Computed values

With one-shot HSE06 on r²SCAN+rVV10 orbitals and geometries, we obtain for a free-standing (110) slab of tetragonal (P42/nmc) ZrO2 with 6 cation layers (Miller indices referred to a 3.6 × 3.6 × 5.2 Å cell, 2 HF adsorbed per 26 Å² surface cell on each side) (remark: not checked against measurements) an E_surf (mean of both faces, relative to the crystal and free HF at 0 K) of -0.92 J/m², an excess energy over the bulk monoclinic (P21/c) polymorph and free HF molecules at 0 K of -155.8 meV per cation, an energy of the uncleaved crystal above the bulk monoclinic phase (space group P21/c) of 96.6 meV per cation and an adsorption energy per HF relative to the bare film (negative if favorable) of -2.231 eV.
Calculations on an M-phase (P21/c) HfO2 (-101) film with 8 layers of metal ions and vacuum on both sides (1 O_ads (peroxide)/35 Å² on each face) with r²SCAN+rVV10 (remark: not checked against measurements) yield an E_surf (mean of both faces, relative to the crystal and free O2 at 0 K) of 1.89 J/m², an excess energy over the bulk monoclinic (P21/c) polymorph and free O2 molecules at 0 K of 510.5 meV per cation, an energy to add oxygen from O2 to the adsorbate-free film as peroxide, per added atom (negative if downhill) of 0.078 eV, a magnitude of the vacuum-level offset between the two faces of 0.00 eV and an ionization energy shift with respect to the bare film (referenced to the bulk band edge, average of both faces) of 1.33 eV.
Calculations on a free-standing (100) film of 6 cation layers cut from polar orthorhombic (Pca21) Hf0.5Zr0.5O2 (polar axis c, Hf and Zr in alternate planes, 1×2 cell, bare) with LDA on r²SCAN+rVV10 geometries (remark: not checked against measurements) yield an E_surf (mean of both faces) of 1.82 J/m², a ΔE_tot w.r.t. the bulk P21/c phase of 526.6 meV per cation, an energy of the uncleaved crystal above the bulk monoclinic phase (space group P21/c) of 43.3 meV per cation and an electron potential energy in vacuum outside the positive polar surface minus that outside the negative one of -0.17 eV.